We ran r2SCAN on an O atom (bonded to 1 Ga and 3 Zn; 3.01 Å from the defect) at interstitial H (charge -1; as a hydroxyl; nearest metals Zn at 2.5 Å, Zn at 2.7 Å, Zn at 2.8 Å, Ga at 2.9 Å and Ga at 3.0 Å) in amorphous Ga-Zn oxide (Ga:Zn = 1:2) (remark: such values missed their lab check; a learned potential made the glass; it may ionize in a larger cell; metals trap two of the electrons, and in HSE06 such forms are almost never as stable as charge +1) and found that its quadrupole coupling C_Q of ¹⁷O is -1.74 MHz and its field-gradient asymmetry η is 0.86. When an O vacancy with added 2 H near the interface of amorphous Al2O3 on amorphous InGa3Zn2O8 (1.1 Å into the amorphous InGa3Zn2O8 from interface 1) is calculated with HISS (remark: one site in one model; the glass itself may hold the carrier; the passivant doesn't stay bonded at the defect; includes a wider rearrangement of the stack; the same calculation in HSE06 missed its lab check), the transition level above valence band of amorphous InGa3Zn2O8 (+4/+2) is 2.92 eV. When gaseous GeCl2(NHMe2)⁻ (doublet, in loosely held pieces, anion of: dichloro(dimethylamine)germanium) is calculated with ωB97X-D3(BJ), the zero-point energy is 2.645 eV. We ran r2SCAN+rVV10 on hexagonal MoS2 (molybdenum disulphide) (space group P6_3/mmc, #194) (2H polytype, in tension along [2-1-10], other stresses relaxed) and found that its transverse strain (perpendicular to the load and to [0001], at 1% tensile strain) is -0.3 %, its transverse strain (perpendicular to the load and to [0001], at 2.5% tensile strain) is -0.7 %, its transverse strain (perpendicular to the load and to [0001], at 5% tensile strain) is -1.4 %, its transverse strain (perpendicular to the load and to [0001], at 7.5% tensile strain) is -2.1 %, its transverse strain (perpendicular to the load and to [0001], at 10% tensile strain) is -3.0 % and its transverse strain (perpendicular to the load and to [0001], at 12.5% tensile strain) is -4.0 %. When an F atom (in F5W; bonded to W; F-W 1.84 Å) of reacted WF6 (split into F5W (on Hf and O) and F (on Hf)) on bare monoclinic HfO2(-111) (coverage 0.76 per nm²) is calculated with r2SCAN ΔSCF on r2SCAN+rVV10 geometries (remark: not checked against measurements; other products may be lower), the core-level F 1s binding-energy shift (relative to F bonded to W in gaseous WF6) is -3.35 eV, the initial-state part of the F 1s shift (relative to F bonded to W in gaseous WF6) is -1.97 eV and the final-state (screening) part of the F 1s shift (relative to F bonded to W in gaseous WF6) is -1.38 eV. We ran r2SCAN + spin-orbit coupling + Boltzmann transport on CuAu-type MgIn (remark: the same calculation in r2SCAN missed its lab check) and found that its phonon-limited resistivity at 673 K (along a) is 12.2 μΩ cm, its phonon-limited resistivity at 673 K (along c) is 14.7 μΩ cm and its phonon-limited resistivity at 673 K (averaged over directions) is 12.9 μΩ cm. When CH2NH2* → CH2* + NH2* on the Si-terminated C49-TiSi2(021) surface (a < c < b) is calculated with harmonic transition-state theory on RPBE//rev-vdW-DF2, the log10 of the forward rate constant in s⁻¹ (200 °C) is -2.9, the log10 of the forward rate constant in s⁻¹ (300 °C) is -0.1, the log10 of the forward rate constant in s⁻¹ (400 °C) is 1.9 and the log10 of the backward rate constant in s⁻¹ (300 °C, per site at unit coverages) is -7.7. We ran r2SCAN+rVV10//rev-vdW-DF2 on the sublimation Ti2(OiPr)4Cl4(s) → Ti2(OiPr)4Cl4(g) (molecular crystal, space group P21/c, 2 formula units per primitive cell) (remark: the same calculation in rev-vdW-DF2 missed its lab check on differences between like compounds) and found that its static sublimation energy (no vibrations) is 142.4 kJ/mol and its sublimation enthalpy at 298 K is 138.4 kJ/mol. We ran r2SCAN-D4//PBE0-D3(BJ) on the gas-phase reaction Si(tBu)Cl3 → SiHCl3 + Me2C=CH2 (remark: not checked against measurements) and found that its activation enthalpy at 298 K (one step) is 319.0 kJ/mol. When the reaction CH3S* + H2 → MeSH + H* at a full inhibitor layer of methanethiol (bound by MeSH → CH3S* + ½ H2; 6.1 per nm²) on bare copper(111) (1.48 nm² cell, gas at 10 Pa) is calculated with transition-state theory on r2SCAN+rVV10 (remark: this method missed its lab check on layers' densities and losses; a higher saddle may lie on the way), the Arrhenius activation energy of the reaction from the adsorbed state (250 °C) is 0.90 eV, the log10 of the prefactor of the reaction from the adsorbed state in s⁻¹ (250 °C) is 10.4, the log10 of the rate constant of the reaction from the adsorbed state in s⁻¹ (250 °C) is 1.8, the log10 of the reverse rate constant in s⁻¹ (250 °C) is 9.5 and the log10 of the reaction probability per collision (250 °C) is -11.3. When the aqueous cleavage of the Ge-Si bond of Ge(OH)2F-SiH3 (a cluster model of SiGe) by F⁻ (3 further explicit waters, etchant at 1 mol/L, associative path) is calculated with PBE0-D3(BJ)/SMD//B3LYP-D4 (remark: this method missed its lab check), the Gibbs energy of the reactant complex relative to the separated reactants (25 °C) is 18.4 kJ/mol, the Gibbs energy of the first intermediate relative to the separated reactants (adduct, 25 °C) is 9.6 kJ/mol, the Gibbs energy of the second transition state relative to the separated reactants (Ge-Si breaks, 25 °C) is 151.4 kJ/mol, the Gibbs energy of the second intermediate relative to the separated reactants (with the bond broken and a new group on the center, 25 °C) is 143.1 kJ/mol and the Gibbs energy of the product complex relative to the separated reactants (25 °C) is -6.5 kJ/mol. When the polar dissociation of an isolated RuHF molecule to RuF⁺ and H⁻ by electron impact is calculated with ωB97M-V//ωB97X-D3(BJ) (remark: not checked against measurements; a ground state's spin is unsure), the thermochemical threshold energy at 0 K is 10.10 eV. When SiCl3OCH3 on Si-terminated NbSi2(10-12) is calculated with RPBE//rev-vdW-DF2 (remark: the same calculation in rev-vdW-DF2 missed its lab check), the adsorption energy (negative if bound) is 0.25 eV and the formation energy (against CH4(g), H2O(g), SiH4(g), HCl(g) and H2(g)) is -1.30 eV. When a short-circuited W(110)/Hf0.5Zr0.5O2(001)/W(110) capacitor with a polar Pca2_1 film (8 cation planes thick, ordered alloy, bcc W strained to fit the film, abrupt single-domain model, polarization counted from cubic fluorite, with 1/2 N added for each outermost cation at its top interface, polarized toward the top interface) is calculated with PBEsol with a finer k-mesh on r2SCAN+rVV10 geometries (remark: not checked against measurements; includes any change in the interface's reconstruction), the energy change from the stoichiometric interface (relative to N2 at 0 K, uncorrected) is -2.13 eV per N added. When an O atom (in C6O6W; bonded to C, and to Si of the surface) of reacted W(CO)6 (inserted into a surface Si-N bond) on Si3N4 (amorphous, 4.3 NH2 + 4.3 NH per nm²) (coverage 0.86 per nm²) is calculated with r2SCAN ΔSCF on r2SCAN+rVV10 geometries (remark: its lab check passed, but had no case like this; one small patch, and a learned potential made the glass; the surface is metastable, as it has a lower form; other products may be lower), the core-level O 1s binding energy (from the vacuum level of the adsorbate-free surface, calibrated to one measured line) is 536.15 eV. When the 4H polytype of SiC (P6₃mc) with aluminum substituted for 6.25% of its carbon atoms (3.0×10²¹ dopants per cm³) (periodic array of neutral dopants, site beside 4 Si (hexagonal), at the undoped r2SCAN lattice, site symmetry 3m, no spin-orbit coupling) is calculated with HSE06 on r2SCAN geometries (remark: not checked against measurements; another form is close in energy, and other methods may prefer it), the computed mean energy of the lowest majority-spin impurity band in the gap (above the valence band edge) is 0.42 eV, the computed bottom of the lowest majority-spin impurity band in the gap (above the valence band edge) is -0.40 eV, the computed top of the lowest majority-spin impurity band in the gap (above the valence band edge) is 1.13 eV, the filling of the lowest majority-spin impurity band in the gap is 100 %, the share on Al of the lowest majority-spin impurity band in the gap is 21 % and the share on Al's neighbors of the lowest majority-spin impurity band in the gap is 36 %. When wurtzite ZnO containing 25 at.% calcium relative to total cations ((0001) film at +1% biaxial strain, one quasi-random Zn36Ca12O48 cell, single domain) is calculated with LDA (remark: the same calculation in r2SCAN+rVV10 missed its lab check), the piezoelectric constant d33,f of a clamped film (along its normal) is 14.29 pm/V. We ran r2SCAN on cubic CoSi2 (cobalt disilicide) (space group Fm-3m, #225) (fluorite-type structure, under a constant hydrostatic tension of 2 GPa, in tension along [100], other stresses relaxed, stress and strain counted from the hydrostatic state) (remark: run without spin, though a magnetic state lies lower at the highest stress; past the first instability in r2SCAN) and found that its stiffness of the softest long-wavelength acoustic wave (at 15% tensile strain) is 12.5 GPa, its stiffness of the softest long-wavelength acoustic wave (at 17.5% tensile strain) is 8.4 GPa, its stiffness of the softest long-wavelength acoustic wave (at 20% tensile strain) is 10.1 GPa, its stiffness of the softest long-wavelength acoustic wave (at 30% tensile strain) is 53.5 GPa and its stiffness of the softest long-wavelength acoustic wave (at 47.5% tensile strain) is 10.5 GPa. We ran PBE0-D3(BJ)//ωB97X-D3(BJ) on the gas-phase dissociative ionization e⁻ + TiCpF2 → TiCpF + F⁺ + 2 e⁻ (remark: not checked against measurements) and found that its thermochemical threshold energy at 0 K is 23.44 eV. When the gas-phase reaction TiCl3(NHEt) → TiCl3 + NHEt is calculated with a collision-limit estimate on ωB97M(2)//PBE0-D3(BJ) (remark: not checked against measurements), the log10 of an upper bound on the high-pressure rate constant in s⁻¹ (200 °C) is -17.4, the log10 of an upper bound on the high-pressure rate constant in s⁻¹ (300 °C) is -11.1 and the log10 of an upper bound on the high-pressure rate constant in s⁻¹ (400 °C) is -6.6. We ran r2SCAN-D4//ωB97X-D3(BJ) on the electron-induced cleavage of a free Nb(NH2)3 molecule into neutral Nb(NH2)2, the NH2⁺ fragment ion and 2 outgoing electrons (remark: not checked against measurements) and found that its thermochemical threshold energy at 0 K is 14.84 eV. When the reaction of HF(aq) with the low-k SiOCH model cluster Si(CH3)2(OH)-CH3 that cleaves the Si–C bond (3 further explicit waters, etchant at 1 mol/L, dissociative path) is calculated with ωB97M-V/C-PCM//B3LYP-D4 (remark: this method missed its lab check), the Gibbs energy of the reactant complex relative to the separated reactants (25 °C) is 21.6 kJ/mol, the Gibbs energy of the first transition state relative to the separated reactants (Si-C breaks and H transfer, 25 °C) is 167.3 kJ/mol, the Gibbs energy of the intermediate relative to the separated reactants (with the bond broken and nothing in its place, 25 °C) is 122.9 kJ/mol, the Gibbs energy of the second transition state relative to the separated reactants (Si-F forms, 25 °C) is 152.3 kJ/mol and the Gibbs energy of the product complex relative to the separated reactants (25 °C) is -102.4 kJ/mol. When O trapped at a vacancy in hexagonal Co (cobalt) (space group P6_3/mmc, #194) (ferromagnetic, O next to 5 Co) is calculated with RPBE, the vibrational energy ħω of O in the fixed host (lowest of three modes) is 30 meV, the vibrational energy ħω of O in the fixed host (middle of three modes) is 57 meV and the vibrational energy ħω of O in the fixed host (highest of three modes) is 58 meV. We ran RPBE at r2SCAN's lattice on the O(i)–Hf(In) pair in monoclinic InGaZnO4 (IGZO) (space group P2/m, #10) (Ga and Zn ordered in rows, charge +1, C1 but nearly Cs symmetry, local vibrational mode: the only one, mainly a stretch of O-O) (remark: its lab check passed, but had no case like this) and found that its harmonic wavenumber is 945 cm-1.